Simulation summary

[GGA-PBEsol] orthorhombic ordered In0.5Ga0.5P0.5Sb0.5 (Pmm2, No. 25): softest optical mode frequency at q = 0 (negative if unstable) = 48.87 cm-1